Computed values

crystal, space group, system, theory, remark, result
clean (10-10)-oriented AlN surface, -, "N atom (bonded to 2 C and Hf) of adsorbed HfCp(NMe2)3 (with a ligand detached from its metal), coverage 0.59 × 10¹⁴ cm⁻²", r2SCAN ΔSCF on r2SCAN+rVV10 geometries, "not checked against measurements; partly dissociated, with a bond stretched by over 18%; at best metastable, as a reacted form is lower", "core-level N 1s binding-energy shift relative to N bonded to 2 C and Hf in gaseous HfCp(NMe2)3, a mean over 3 such atoms 0.19 eV; initial-state part of the N 1s shift relative to N bonded to 2 C and Hf in gaseous HfCp(NMe2)3, a mean over 3 such atoms 1.21 eV; ΔE_FS, final-state part of the N 1s CLS referenced to N bound to 2 C and Hf in gaseous CpHf(NMe2)3, mean of 3 such atoms -1.02 eV"
additional yttrium atom in the amorphous HfO2 matrix, -, E_F = E_CBM − E_g/2, PBEsol on r2SCAN geometries, not checked against measurements; a learned potential made the glass, most stable charge state 3 e
Si(100)-(2×1):H with one H on each dimer atom, -, "etch step (*Si)2(*SiH)SiI + I(g) → (*Si)2SiI2 + *SiH• (I• breaking the Si-Si dimer bond), cell area 1.18 nm²", rev-vdW-DF2//r2SCAN+rVV10, not checked against measurements; without the halogen atom's spin-orbit coupling, E_ads before reaction (negative = bound) -0.62 eV
6-layer stack of BN in Ab Bc Ca Ab Ca Ab stacking, -, "stacking sequence read from the bottom up, capital letters denote anions", DFT-LDA, not checked against measurements, perpendicular separation of neighbouring atomic planes across the gap between layers 1 and 2 from the bottom 3.228 Å; perpendicular separation of neighbouring atomic planes across the gap between layers 2 and 3 from the bottom 3.233 Å; perpendicular separation of neighbouring atomic planes across the gap between layers 3 and 4 from the bottom 3.232 Å; perpendicular separation of neighbouring atomic planes across the gap between layers 4 and 5 from the bottom 3.228 Å; perpendicular separation of neighbouring atomic planes across the gap between layers 5 and 6 from the bottom 3.224 Å
SiH2I2 adsorbed on the F-precovered Si-terminated C54-TiSi2(111) surface (15.4 F/nm²), -, A = 1.36 nm², rev-vdW-DF2, this method missed its lab check on clean surfaces; the surface itself rearranges; the layer rearranges into a lower form than its reference; a pose with a barely broken bond is lower; an adsorbed state may be short-lived; it may split as it lands; the layer has a lower arrangement that the search missed; may include a further rebuilding of the surface; it binds differently on the clean surface, "change in adsorbate binding energy from the clean surface (positive = weakened, negative = strengthened) 0.08 eV"
amorphous In-Ga mixed oxide with a molar In-to-Ga ratio of 2:1, -, "O atom (bonded to 3 In and 1 Ga; 2.78 Å from the defect) at interstitial H (charge -1; as a hydroxyl; nearest metals Ga at 2.4 Å, In at 2.5 Å, In at 2.7 Å, In at 2.7 Å and In at 2.8 Å)", DFT (r2SCAN), "such values missed their lab check; a learned potential made the glass; metals trap two of the electrons, and in HSE06 such forms are almost never as stable as charge +1; the sign means little, as η is near 1", ¹⁷O C_Q -2.19 MHz; η_Q 0.94
B1 magnesium oxide, -, "Re_Mg, net spin moment: 2 μB for charge +1, 1 μB for charge 0", HISS, "the carrier changes its orbital on the way; such barriers missed their lab check, and real ones can be far lower", electron capture barrier from Marcus theory (initial charge state +1) 0.29 eV
reaction Zn(C2H5)2(g) + 1/2 [CoCl2]2(g) → Co(s) + ZnCl2(g) + C2H4(g) + C2H6(g), -, -, ωB97M-V with measured sublimation enthalpies, this method missed its lab check, reaction enthalpy at 298 K -1.90 eV
reaction Cu(hfac)(vtms)* → Cu(hfac)* + vtms* on Al/Cu-terminated η2-CuAl(001) (axes b < c < a), -, "hfac: hexafluoroacetylacetonate, vtms: vinyltrimethylsilane, SiC5H12", harmonic transition-state theory on r2SCAN+rVV10//rev-vdW-DF2, "the same calculation in rev-vdW-DF2 missed its lab check on barriers; it probably has a faster way to split; only an estimate, as no saddle converged", "log10 k_fwd (s⁻¹) at 200 °C 6.2; log10 k_fwd (s⁻¹) at 300 °C 7.5; log10 k_fwd (s⁻¹) at 400 °C 8.3; 300 °C reverse rate constant per site at unit coverages, log10(k/s⁻¹) 3.6; log₁₀ of the surface reaction probability per collision from the gas phase at 300 °C 0.0"
perovskite cell of 8 CaTiO3 units with co-substitution of 2 Ca by Na and 2 Ti by Nb, -, "one SQS supercell, lattice and ions fully relaxed", DFT (PBEsol), not checked against measurements; the perovskite cell's tilts and polarity may come from its cation order, formation energy relative to 0.75 perovskite CaTiO3 + 0.25 perovskite NaNbO3 29.9 meV per formula unit
first intermediate in the aqueous oxidation of the Ge-Si bond of Ge(SiH3)2(OH)-SiH3 (a cluster model of SiGe) by H2O2 with F⁻, -, "3 further explicit waters, etchant at 1 mol/L, its parts already together, multistep oxidation; at this point: with the bond whole", ωB97M-V/SMD//B3LYP-D4, -, Wiberg index of the scissile Ge–Si bond to the leaving group 0.59; IAO charge on the central Ge atom 0.12 e; IAO atomic charge on the departing Si atom 0.82 e
one additional He atom incorporated in an amorphous Ti35Si22N43 matrix, -, "mean over cells, most stable site half filled in equilibrium with ideal He gas", PBEsol on rescaled r2SCAN geometries, "not checked against measurements; the glass itself settled at a site, which makes this unsure; a most stable site has a host atom moved to another place, and a lower one may have been missed; leaves out a cell whose lowest site has an imaginary mode; a learned potential made the glass", log₁₀(p/bar) of the gas at 25 °C 14.9; log₁₀(p/bar) of the gas at 100 °C 13.0; log₁₀(p/bar) of the gas at 400 °C 9.8
amorphous In-Zn mixed oxide with a molar In-to-Zn ratio of 1:5, -, "O atom (bonded to 4 Zn; 2.93 Å from the defect) at an O vacancy holding one H (charge +1; as H on metal; the missing O was bonded to 2 In and 2 Zn; nearest metals Zn at 1.9 Å, In at 2.2 Å, In at 2.4 Å, Zn at 2.7 Å and Zn at 3.6 Å)", DFT (r2SCAN), "not checked against measurements; a learned potential made the glass; without the cell's charged background, about 0.2 eV higher per unit of positive charge; with the core hole its sign may differ", initial-state O 1s core-level binding energy shift relative to the O average in the defect-free film 0.30 eV; defect-induced initial-state shift in the O 1s binding energy of the same atom -0.01 eV
a free-standing (101) film of 6 cation layers cut from tetragonal (P42/nmc) Hf0.5Zr0.5O2, -, "indexed on a 3.6 × 3.6 × 5.2 Å cell, Hf and Zr in alternate planes, bare, doped with 2 Dy for Hf and 1 O vacancy per 45 Å² cell, dopants in the outermost cation layer", one-shot HSE06 on r2SCAN+rVV10 orbitals and geometries, not checked against measurements; the doped film is only metastable, "solution energy per dysprosium atom from bixbyite Dy2O3, releasing monoclinic HfO2 -0.853 eV per Dy"
SiHCl3(ads) → SiHCl2(ads) + Cl(ads) on Si-terminated CoSi2(111) at an Cl precoverage of 9.0 nm⁻², -, A = 1.12 nm², optB88-vdW//rev-vdW-DF2, "the same calculation in rev-vdW-DF2 missed its lab check on clean surfaces' barriers; the surface itself rearranges; the layer rearranges into a higher form than its reference, and a lower one may exist; the barrier may be too high, as the path starts above the reactants' lowest state; the saddle has no imaginary mode on a rigid slab; may include a further rebuilding of the surface; the saddle is mainly another motion than the bond's breaking", activation energy of the reverse reaction from the separately adsorbed products 2.04 eV
[Sr(C6H5O2)(H2O)7]⁺(aq), -, "square antiprismatic, singlet, ligand bound by 1 phenolic O, protonated at phenolic O; ligand, in any protonation state: catecholate", B3LYP-D4/C-PCM with no outer waters, -, highest normal-mode frequency (harmonic) 3847 cm^-1
wurtzite beryllium oxide, P63mc, "Mo_i migration, path: the lowest for long-range travel within one plane, charge +2", DFT (r2SCAN), the supercell may bias an open shell's anisotropy; not checked against measurements, "lowest principal value of the migration dipole tensor, P_saddle − ⟨P_ground⟩ with the ground state averaged over its orientations (positive when it dilates the lattice) -8.7 eV; ΔP_2 (ΔP_1 ≤ ΔP_2 ≤ ΔP_3), principal values of the saddle-point elastic dipole minus the orientation-averaged ground-state dipole, positive = expansive -3.3 eV; highest principal value of the activation elastic dipole tensor (saddle point minus orientation-averaged ground state, positive for expansion) 8.7 eV"
layered hexagonal (held flat) GaN with Zn on 8.33% of the cation sites and Ti on 8.33% of the cation sites, -, "clamped to the wurtzite phase's (0001) plane at -2% biaxial strain, one quasi-random Ga40Zn4Ti4N48 cell", HSE06 on r2SCAN+rVV10 geometries, not checked against measurements, "energy difference from the wurtzite film, E − E_film(wurtzite) 578.4 meV per formula unit"
one H adatom on adsorbate-free wurtzite ZnO(10-10), -, -, transition-state theory on r2SCAN+rVV10, this method missed its lab check on barriers; may depend on the cell and k-mesh, "k_hop,2 per path, second-easiest direction (T = 25 °C) 7.6e-14 s⁻¹; k_hop,2 per path, second-easiest direction (T = 100 °C) 1.6e-08 s⁻¹; k_hop,2 per path, second-easiest direction (T = 250 °C) 0.020 s⁻¹; k_hop,2 per path, second-easiest direction (T = 400 °C) 52 s⁻¹"
F-43m InP containing 6.1×10²⁰ cm⁻³ of Al_In defects (3.12% of In sites), -, "neutral dopants in a periodic supercell, lattice constants fixed at the undoped r2SCAN+rVV10 values, without SOC", HSE06 on r2SCAN geometries, not checked against measurements, "scattering potential of the dopant for conduction electrons (product of cell volume and r.m.s. matrix element, wave vector change 0.93 Å⁻¹, 0.90 eV from the band edge) 32 eV Å³"
clean (110)-oriented RuAl surface, -, "surface Ru atom (bonded to 6 Al and 4 Ru, and to 2 C of the adsorbate; 0.2 Å above the adsorbate-free surface's top heavy atom; one of 3 alike) beside intact adsorbed (benzene)(1,3-cyclohexadiene)ruthenium, coverage 1.00 × 10¹⁴ cm⁻²", r2SCAN ΔSCF on r2SCAN+rVV10 geometries, "its lab check passed, but had no case like this; partly dissociated, with a bond stretched by over 18%; at best metastable, as a reacted form is lower", ΔBE(Ru 3d5/2) vs. the substrate peak 0.33 eV; initial-state Ru 3d5/2 chemical shift referenced to the substrate signal 0.33 eV; final-state contribution to the Ru 3d5/2 core-level shift relative to the substrate peak 0.00 eV
HfZrO4, P-1, "Ca on Zr's site, an ordered alloy", DD-RSH-CAM, -, "Ca–O nearest-neighbour bond length for charge +2 2.16 Å; distance of the Ca atom from the lattice site, charge +2 0.24 Å; Ca–O nearest-neighbour bond length for charge +1 2.16 Å; distance of the Ca atom from the lattice site, charge +1 0.27 Å; Ca–O nearest-neighbour bond length for charge 0 2.21 Å; distance of the Ca atom from the lattice site, charge 0 0.21 Å"
amorphous SiOₓ with x = 1.75 (modelled as Si40O70), -, "reaction Si-O + HCl → Si-Cl + H-O of one molecule with one Si-O bond, at one 1.65 Å bond picked for a low transition state, with the attacked Si bonded to 3 O and 1 Si, and the leaving O to 2 Si at an angle of 135° to the bond", rev-vdW-DF2 on r2SCAN+rVV10 geometries, "barely checked against measurements; the glass is a bond-switching model; probably about 0.2 eV too low, to judge by coupled cluster on molecules", saddle-point energy (isolated molecule + pristine glass taken as zero) 0.27 eV; ΔE‡ relative to the molecule's lowest minimum beside the bond 0.50 eV
clean rutile TiO2 (110) surface, -, "ordered monolayer of the carboxylic acid C7H6O2 (R-COOH → RCOO* + H*, R = phenyl, H* on a surface anion), surface density 2.61 molecules per nm², 1 in each cell", rev-vdW-DF2, this kind of calculation missed its lab check; sensitive to the slab's thickness; such tilts were far too large, chain tilt θ_t away from the perpendicular to the surface 23 deg